First-principles data

With r²SCAN, we obtain for the potassium lithium niobium oxide K3LiNb4O12 (space group #99) a G-modulus of 77 GPa and a tensile modulus of 193 GPa.